First-principles data

tetragonal Bi3Pd4MgBa2 (P-4m2, tetragonal) | r2SCAN+rVV10 | unscreened intraband plasma energy 3.62 eV | minimum Drude plasma frequency over polarization directions 2.28 eV | position of the lowest plasmon resonance 10.84 eV | LSPR quality factor −ε′/ε″ (λ = 633 nm) 0.41 | solar-weighted absorptance of an optically thick sample 46 % | daylight transmission at 10 nm thickness 45 %
rhombohedral Sn2AuTe (R3m, rhombohedral) | r2SCAN+rVV10 | unscreened intraband plasma energy 6.13 eV | minimum Drude plasma frequency over polarization directions 5.87 eV | position of the lowest plasmon resonance 14.19 eV | LSPR quality factor −ε′/ε″ (λ = 633 nm) 0.75 | solar-weighted absorptance of an optically thick sample 27 % | daylight transmission at 10 nm thickness 17 %
YPt8Sb2 (C2/m) | r²SCAN | unscreened intraband plasma energy 3.33 eV | minimum Drude plasma frequency over polarization directions 2.42 eV | LSPR quality factor −ε′/ε″ (λ = 633 nm) 0.14 | solar-weighted absorptance of an optically thick sample 39 % | daylight transmission at 10 nm thickness 25 % | width of the photon-energy range with hyperbolic dispersion 0.00 eV
cubic Be13Zr (Fm-3c, cubic) | r²SCAN | unscreened intraband plasma energy 4.28 eV | position of the lowest plasmon resonance 18.61 eV | solar-weighted absorptance of an optically thick sample 46 % | daylight transmission at 10 nm thickness 24 % | average interband ε₂ between 800 and 2500 nm 26
La3Sc7Pt4 (C2/m) | r²SCAN | unscreened intraband plasma energy 2.04 eV | minimum Drude plasma frequency over polarization directions 1.82 eV | position of the lowest plasmon resonance 11.97 eV | LSPR quality factor −ε′/ε″ (λ = 633 nm) 0.23 | solar-weighted absorptance of an optically thick sample 42 % | daylight transmission at 10 nm thickness 29 %
monoclinic Sc2YSe4 (P2/m, monoclinic) | r²SCAN | unscreened intraband plasma energy 3.34 eV | minimum Drude plasma frequency over polarization directions 2.93 eV | position of the lowest plasmon resonance 1.27 eV | photon-energy span of the clear window above the plasmon 1.16 eV | solar-weighted absorptance of an optically thick sample 69 % | daylight transmission at 10 nm thickness 80 %
Ca2IrGa7 (P-4m2) | r²SCAN | unscreened intraband plasma energy 4.73 eV | minimum Drude plasma frequency over polarization directions 2.67 eV | position of the lowest plasmon resonance 14.12 eV | solar-weighted absorptance of an optically thick sample 39 % | daylight transmission at 10 nm thickness 15 % | width of the photon-energy range with hyperbolic dispersion 0.00 eV
hexagonal GaNi3Y2 (P63/mmc, hexagonal) | r²SCAN | unscreened intraband plasma energy 3.42 eV | minimum Drude plasma frequency over polarization directions 2.65 eV | position of the lowest plasmon resonance 14.20 eV | LSPR quality factor −ε′/ε″ (λ = 633 nm) 0.07 | solar-weighted absorptance of an optically thick sample 39 % | daylight transmission at 10 nm thickness 21 %
rhombohedral Co3FeTi2 (R-3m, rhombohedral) | r²SCAN | unscreened intraband plasma energy 3.51 eV | minimum Drude plasma frequency over polarization directions 3.45 eV | position of the lowest plasmon resonance 9.68 eV | LSPR quality factor −ε′/ε″ (λ = 633 nm) 0.17 | solar-weighted absorptance of an optically thick sample 37 % | daylight transmission at 10 nm thickness 19 %
orthorhombic RhOsLaB2 (F222, orthorhombic) | r²SCAN | unscreened intraband plasma energy 2.88 eV | minimum Drude plasma frequency over polarization directions 2.46 eV | position of the lowest plasmon resonance 15.46 eV | solar-weighted absorptance of an optically thick sample 52 % | daylight transmission at 10 nm thickness 24 % | width of the photon-energy range with hyperbolic dispersion 0.00 eV
tetragonal PdRuY2 (P4/mmm, tetragonal) | r²SCAN | unscreened intraband plasma energy 3.75 eV | minimum Drude plasma frequency over polarization directions 2.73 eV | position of the lowest plasmon resonance 11.49 eV | LSPR quality factor −ε′/ε″ (λ = 633 nm) 0.22 | solar-weighted absorptance of an optically thick sample 40 % | daylight transmission at 10 nm thickness 30 %
tetragonal Zn2Pd2Ca (I4/mmm, tetragonal) | r²SCAN | unscreened intraband plasma energy 4.71 eV | minimum Drude plasma frequency over polarization directions 3.61 eV | position of the lowest plasmon resonance 10.40 eV | LSPR quality factor −ε′/ε″ (λ = 633 nm) 1.1 | solar-weighted absorptance of an optically thick sample 29 % | daylight transmission at 10 nm thickness 39 %
rhombohedral Au3Sr2 (R-3m, rhombohedral) | r²SCAN | unscreened intraband plasma energy 3.86 eV | position of the lowest plasmon resonance 7.88 eV | LSPR quality factor −ε′/ε″ (λ = 633 nm) 1.1 | solar-weighted absorptance of an optically thick sample 41 % | daylight transmission at 10 nm thickness 57 % | width of the photon-energy range with hyperbolic dispersion 0.00 eV
tetragonal AuLaSe (P4/nmm, tetragonal) | r2SCAN+rVV10 | unscreened intraband plasma energy 1.56 eV | minimum Drude plasma frequency over polarization directions 0.90 eV | position of the lowest plasmon resonance 10.91 eV | solar-weighted absorptance of an optically thick sample 59 % | daylight transmission at 10 nm thickness 56 % | width of the photon-energy range with hyperbolic dispersion 0.00 eV
La6RuGe2 (P-62m) | r²SCAN | unscreened intraband plasma energy 1.99 eV | position of the lowest plasmon resonance 11.32 eV | solar-weighted absorptance of an optically thick sample 43 % | daylight transmission at 10 nm thickness 21 % | width of the photon-energy range with hyperbolic dispersion 0.00 eV | average interband ε₂ between 800 and 2500 nm 41
tetragonal AlCr2V3 (P4/mmm, tetragonal) | r²SCAN | unscreened intraband plasma energy 2.64 eV | minimum Drude plasma frequency over polarization directions 0.92 eV | position of the lowest plasmon resonance 17.05 eV | solar-weighted absorptance of an optically thick sample 44 % | daylight transmission at 10 nm thickness 14 % | width of the photon-energy range with hyperbolic dispersion 0.00 eV
cubic AlGaCuNi (F-43m, cubic) | r²SCAN | unscreened intraband plasma energy 7.48 eV | position of the lowest plasmon resonance 1.48 eV | photon-energy span of the clear window above the plasmon 0.00 eV | solar-weighted absorptance of an optically thick sample 35 % | daylight transmission at 10 nm thickness 17 % | average interband ε₂ between 800 and 2500 nm 3.1
orthorhombic Zn6Ni6Ca (Immm, orthorhombic) | r²SCAN | unscreened intraband plasma energy 4.17 eV | minimum Drude plasma frequency over polarization directions 3.04 eV | position of the lowest plasmon resonance 13.27 eV | LSPR quality factor −ε′/ε″ (λ = 633 nm) 0.59 | solar-weighted absorptance of an optically thick sample 34 % | daylight transmission at 10 nm thickness 29 %
Ti2GeN (R-3m) | r²SCAN | unscreened intraband plasma energy 5.32 eV | minimum Drude plasma frequency over polarization directions 4.10 eV | position of the lowest plasmon resonance 16.25 eV | solar-weighted absorptance of an optically thick sample 39 % | daylight transmission at 10 nm thickness 24 % | width of the photon-energy range with hyperbolic dispersion 0.00 eV
tetragonal Pt2MgSc2 (P4/mbm, tetragonal) | r²SCAN | unscreened intraband plasma energy 4.34 eV | minimum Drude plasma frequency over polarization directions 3.55 eV | position of the lowest plasmon resonance 11.51 eV | LSPR quality factor −ε′/ε″ (λ = 633 nm) 0.66 | solar-weighted absorptance of an optically thick sample 38 % | daylight transmission at 10 nm thickness 36 %
Sr2YMg9 (R-3m) | r²SCAN | unscreened intraband plasma energy 4.18 eV | minimum Drude plasma frequency over polarization directions 4.08 eV | position of the lowest plasmon resonance 10.11 eV | LSPR quality factor −ε′/ε″ (λ = 633 nm) 0.57 | solar-weighted absorptance of an optically thick sample 29 % | daylight transmission at 10 nm thickness 30 %
trigonal Ga3PtSc2 (P3m1, trigonal) | r²SCAN | unscreened intraband plasma energy 3.03 eV | minimum Drude plasma frequency over polarization directions 2.62 eV | position of the lowest plasmon resonance 14.39 eV | solar-weighted absorptance of an optically thick sample 47 % | daylight transmission at 10 nm thickness 18 % | width of the photon-energy range with hyperbolic dispersion 0.00 eV
monoclinic Ag3TeSe2 (C2/m, monoclinic) | r2SCAN+rVV10 | unscreened intraband plasma energy 2.51 eV | minimum Drude plasma frequency over polarization directions 1.45 eV | position of the lowest plasmon resonance 11.77 eV | solar-weighted absorptance of an optically thick sample 63 % | daylight transmission at 10 nm thickness 48 % | width of the photon-energy range with hyperbolic dispersion 0.00 eV
orthorhombic Zn5Mo (Cmmm, orthorhombic) | r²SCAN | unscreened intraband plasma energy 4.13 eV | minimum Drude plasma frequency over polarization directions 3.49 eV | position of the lowest plasmon resonance 14.95 eV | solar-weighted absorptance of an optically thick sample 48 % | daylight transmission at 10 nm thickness 23 % | width of the photon-energy range with hyperbolic dispersion 0.00 eV
MgCo4Si6 (I-42m) | r²SCAN | unscreened intraband plasma energy 3.05 eV | minimum Drude plasma frequency over polarization directions 1.79 eV | position of the lowest plasmon resonance 20.46 eV | solar-weighted absorptance of an optically thick sample 56 % | daylight transmission at 10 nm thickness 30 % | width of the photon-energy range with hyperbolic dispersion 0.00 eV
HfZr3Si4 (Pm) | r²SCAN | unscreened intraband plasma energy 2.87 eV | position of the lowest plasmon resonance 18.23 eV | solar-weighted absorptance of an optically thick sample 45 % | daylight transmission at 10 nm thickness 27 % | width of the photon-energy range with hyperbolic dispersion 0.00 eV | average interband ε₂ between 800 and 2500 nm 40
Hf2TiB2 (Immm) | r²SCAN | unscreened intraband plasma energy 2.97 eV | minimum Drude plasma frequency over polarization directions 2.51 eV | position of the lowest plasmon resonance 19.55 eV | solar-weighted absorptance of an optically thick sample 45 % | daylight transmission at 10 nm thickness 22 % | width of the photon-energy range with hyperbolic dispersion 0.00 eV
rhombohedral InZn3Sc4 (R-3m, rhombohedral) | r²SCAN | unscreened intraband plasma energy 3.42 eV | minimum Drude plasma frequency over polarization directions 3.23 eV | position of the lowest plasmon resonance 13.25 eV | LSPR quality factor −ε′/ε″ (λ = 633 nm) 0.00 | solar-weighted absorptance of an optically thick sample 48 % | daylight transmission at 10 nm thickness 27 %
orthorhombic Zn2PtSr (Pnma, orthorhombic) | r²SCAN | unscreened intraband plasma energy 3.11 eV | minimum Drude plasma frequency over polarization directions 2.69 eV | position of the lowest plasmon resonance 11.28 eV | LSPR quality factor −ε′/ε″ (λ = 633 nm) 0.20 | solar-weighted absorptance of an optically thick sample 44 % | daylight transmission at 10 nm thickness 31 %
orthorhombic LaCa2S3 (Immm, orthorhombic) | r²SCAN | unscreened intraband plasma energy 3.63 eV | minimum Drude plasma frequency over polarization directions 3.36 eV | position of the lowest plasmon resonance 1.57 eV | photon-energy span of the clear window above the plasmon 0.17 eV | solar-weighted absorptance of an optically thick sample 64 % | daylight transmission at 10 nm thickness 87 %
rhombohedral SbAs2P (R3m, rhombohedral) | r2SCAN+rVV10 | unscreened intraband plasma energy 2.25 eV | position of the lowest plasmon resonance 18.26 eV | solar-weighted absorptance of an optically thick sample 41 % | daylight transmission at 10 nm thickness 14 % | width of the photon-energy range with hyperbolic dispersion 0.00 eV | average interband ε₂ between 800 and 2500 nm 38
tetragonal InFeRh2 (P4/mmm, tetragonal) | r²SCAN | unscreened intraband plasma energy 2.86 eV | minimum Drude plasma frequency over polarization directions 2.70 eV | position of the lowest plasmon resonance 16.65 eV | solar-weighted absorptance of an optically thick sample 42 % | daylight transmission at 10 nm thickness 14 % | width of the photon-energy range with hyperbolic dispersion 0.00 eV